Computed values

compound, case, functional, remark, result
one Se atom on free-standing monolayer h-BN with a four-atom hole (one N and its three neighbours) whose 6 rim atoms are replaced by O, -, r²SCAN+rVV10, barely checked against measurements; a site away from the opening is lower, "binding energy at the most stable site (relative to the free atom, positive if bound) 0.26 eV; ΔE vs a pristine-sheet adatom (deepest site) 0.18 eV"
amorphous indium-zinc oxide (5:1 In:Zn), "In atom (bonded to 6 O; 3.82 Å from the defect) at an O vacancy holding one H (charge +1; as H on metal; the missing O was bonded to 3 In; nearest metals In at 2.1 Å, In at 2.3 Å, In at 2.4 Å, Zn at 3.1 Å and In at 3.8 Å)", DFT-r2SCAN, "such values missed their lab check, which had only other elements; a learned potential made the glass", ¹¹⁵In quadrupolar coupling constant C_Q 119 MHz; η (EFG) 0.56
CH3C(ads) → CH2C(ads) + H(ads) on Al/Cu-terminated η2-CuAl(001) in the b < c < a axis setting, -, harmonic transition-state theory on RPBE//rev-vdW-DF2, -, base-10 logarithm of the forward reaction rate constant in s⁻¹ at 200 °C -1.1; base-10 logarithm of the forward reaction rate constant in s⁻¹ at 300 °C 1.2; base-10 logarithm of the forward reaction rate constant in s⁻¹ at 400 °C 2.9; log10 of the reverse reaction rate per site in s⁻¹ at unit coverages and 300 °C 4.2
"HfO2(-111) (monoclinic phase, bare surface)", "ligand transfer O* + GeF4 → O-GeF3* + F*, which hands F to a top Hf atom (originally bonded to 6 O), 1.31 nm² cell", r²SCAN+rVV10, the saddle covers only a later part of the step, interatomic F-Hf distance in the activated complex (bond made by the reaction) 1.98 angstrom; interatomic Ge-O distance in the activated complex (bond made by the reaction) 1.72 angstrom; Ge-F separation at the saddle point (bond broken in the reaction) 2.55 angstrom; ν_imag of the transition state (lower bound) 42 cm⁻¹
Hf(NEtMe)4 adsorbed on bare GaAs(110), "coverage 0.55 per nm², intact", r²SCAN+rVV10, -, shortest bond from adsorbate Hf to surface As 2.94 angstrom; shortest bond from adsorbate N to surface Ga 2.05 angstrom; largest change in hafnium-nitrogen bond length on adsorption 0.236 angstrom; largest change in carbon-nitrogen bond length on adsorption 0.034 angstrom; largest change in carbon-hydrogen bond length on adsorption 0.011 angstrom
the reaction Ni(CO)4* → Ni(CO)3* + CO* on Al/Ni-terminated NiAl(110) precovered with 4.3 C2H5 per nm², 0.94 nm² cell, optB88-vdW//rev-vdW-DF2, "the same calculation in rev-vdW-DF2 missed its lab check on clean surfaces' barriers; the layer rearranges into a higher form than its reference, and a lower one may exist", activation barrier relative to the adsorbed reactant 0.13 eV
isolated Zn adatom at the A-type step (square microfacet) of Ir(111), -, DFT-PBEsol, -, "step attachment energy at the ascending step edge, relative to the terrace (negative if bound to the step) -1.123 eV"
formation of solid ruthenium from RuO4(g) and 4/3 SiH4(g) with release of 4/3 SiO(g) and 8/3 H2O(g), -, ωB97M(2) with measured sublimation enthalpies, the same calculation in ωB97M-V missed its lab check, "change in enthalpy on reaction, ΔH, at 298 K -5.67 eV"